Computed values

the Ta-Cu-Al compound TaCu2Al (P4/mmm) was studied in LAK, where its volume equals 14.6 Å3/atom.